{"compound": "rock salt GaTe", "method": "WC", "DOS within ~0.2 eV of EF [states/eV per atom]": 0.407, "Fermi velocity averaged over the Fermi surface [10⁵ m/s]": 11.27}
{"compound": "Ba2ZnO3", "space_group": "Immm, No. 71", "method": "DFT (LDA)", "computed energy gap [eV]": 0.69}
{"compound": "zinc-blende SiGe", "space_group": "F-43m", "system": "+3.6% uniaxial strain along [001]", "method": "TASK", "computed energy gap [eV]": 0.88, "experiment": "Si0.5Ge0.5 (alloy, amorphous): optical gap 1.43 eV (film, hydrogenated a-Si,Ge:H, about 50 at.% Ge, magnetron sputtered, Tauc plot)"}
{"compound": "Ti4Pd3PtGe4", "space_group": "P-43m, No. 215", "method": "PET-OMat-S (machine-learned potential)", "bulk modulus K [GPa]": 137}
{"compound": "RbBaSb", "space_group": "P4/nmm, No. 129", "method": "DD-r2SCANH", "computed energy gap [eV]": 1.99}
{"compound": "Ta2Al", "space_group": "P6_3/mmc, No. 194", "method": "LDA (VWN)", "DOS within ~0.2 eV of EF [states/eV per atom]": 0.662}
{"compound": "SrMg2Ti2O7", "space_group": "Imm2", "system": "-1% uniaxial strain along [100]", "method": "DFT-r2SCAN", "largest Mg–ligand distance in the first coordination shell [Å]": 2.220, "average transverse strain [%]": 0.389}
{"compound": "Ta2MoCu6Al3", "space_group": "Cmmm, No. 65", "method": "HSEsol+SOC", "V/N [A^3/atom]": 13.3}
{"compound": "TaSn3S5TeSe2", "space_group": "Pm, No. 6", "method": "r2SCAN+rVV10", "E_form [eV per atom]": -0.60}
{"compound": "RuAsO4", "space_group": "I4_1md, No. 109", "method": "DFT-PBEsol", "unit-cell edge length a [Å]": 6.361, "lattice constant c [Å]": 6.039, "density [g cm⁻³]": 6.524, "⟨dNN⟩ [Å]": 1.914}
{"compound": "Al4NAs2Sb", "space_group": "I-4, No. 82", "method": "PET-OMAD-S (machine-learned potential)", "E_form [eV per atom]": -0.44}
{"compound": "IrCu2Ga", "space_group": "P4/mmm", "method": "r2SCAN-L", "V/N [A^3/atom]": 13.1}
{"compound": "TlNiF6", "space_group": "R-3, No. 148", "method": "DFT-PBEsol", "V/N [A^3/atom]": 13.1}
{"compound": "Cu4SnP10", "space_group": "R3m, No. 160", "method": "DFT-PBEsol", "V/N [A^3/atom]": 17.6}
{"compound": "SiGe9", "space_group": "Cm, No. 8", "method": "DFT-PBEsol", "remark": "doubtful: the gap is so narrow that the bands may be inverted", "harmonic mean of the directional hole effective masses [m0]": 0.036}
{"compound": "RhNiCu2", "space_group": "Pmm2, No. 25", "method": "DFT-r2SCAN", "V/N [A^3/atom]": 12.0}
{"compound": "Y2RhNi", "space_group": "P4/mmm", "method": "DFT-HSE06", "remark": "doubtful", "DOS within ~0.2 eV of EF [states/eV per atom]": 0.394}
{"compound": "RhCu3", "space_group": "Pmmm, No. 47", "method": "PET-OMat-S (machine-learned potential)", "V/N [A^3/atom]": 12.5}
{"compound": "La2Pd2GeAs", "space_group": "P-6m2, No. 187", "system": "at a pressure of 2 GPa", "method": "rev-vdW-DF2", "V/N [A^3/atom]": 22.5}
{"compound": "Cu2TlAlSe3S", "space_group": "P1", "method": "GW (G0W0 from r2SCAN)", "computed energy gap [eV]": 0.28}
{"compound": "Hf3NbCN3", "space_group": "Amm2, No. 38", "method": "DFT-r2SCAN", "density [g cm⁻³]": 12.20, "⟨dNN⟩ [Å]": 2.232, "unit-cell edge length a [Å]": 3.200, "unit-cell parameter b [Å]": 6.408, "lattice constant c [Å]": 9.059, "average of the 6 shortest interatomic distances from the Nb site [Å]": 2.285}
{"compound": "Cu2ZnSnS4", "space_group": "I-4, No. 82", "system": "under uniaxial strain of +1% in the [001] direction", "method": "evGW0@r2SCAN", "computed energy gap [eV]": 1.02}
{"compound": "SrAl2O4", "space_group": "C2, No. 5", "system": "under biaxial strain of -0.75% in the (010) plane", "method": "DFT-r2SCAN", "lowest q = 0 optical phonon frequency ν_opt (minus sign if imaginary) [cm⁻¹]": 68.75, "⟨ε∞⟩": 2.759, "zero-frequency electronic refractive index (directional average)": 1.661, "experiment": "unstrained SrAl2O4 (P21): refractive index 1.649 (at 589 nm, least principal value)"}
{"compound": "InHgBi2P2", "space_group": "Pm, No. 6", "method": "DFT-PBEsol", "bulk modulus K [GPa]": 51}
{"compound": "CdMg2S2Se", "space_group": "Cmc2_1, No. 36", "method": "DFT-r2SCAN", "E_form [eV per atom]": -1.34}
{"compound": "δ-AuSn", "system": "under uniaxial strain of +0.5% in the [11-20] direction", "method": "DFT-HSE06", "remark": "doubtful: differences from other cells or methods may come from unequal k-meshes, smearings or other settings; without LO-TO splitting", "top zone-centre optical mode [cm⁻¹]": 158}
{"compound": "Sr2Y", "space_group": "R-3m, No. 166", "system": "with the lattice vectors of Sr2Ca", "method": "DFT-r2SCAN", "computed energy gap [eV]": 0.00}
{"compound": "AgIn2Au", "space_group": "I4mm, No. 107", "method": "BEEF-vdW", "V/N [A^3/atom]": 24.0}
{"compound": "NbVRe2", "space_group": "Fm-3m, No. 225", "method": "OFR2", "E_form [eV per atom]": -0.32}
{"compound": "CaScLi2Ga2", "space_group": "P-3m1", "system": "on the lattice of CaScCu2Ga2", "method": "DFT-r2SCAN", "computed energy gap [eV]": 0.00}
{"compound": "Lu4CS3", "space_group": "I4/mmm, No. 139", "system": "with the lattice vectors of Sc4CS3", "method": "DFT-PBEsol", "ab-plane electron-phonon resistivity at 300 K [μΩ cm]": 12.57, "phonon-limited resistivity along the c axis at 300 K [μΩ cm]": 16.89, "electron-phonon coupling constant λ": 0.337, "electronic mean free path ℓ at 300 K [nm]": 10.52}
{"compound": "RbKAgTiOF5", "space_group": "Imm2, No. 44", "method": "DFT-PBEsol", "computed energy gap [eV]": 2.47}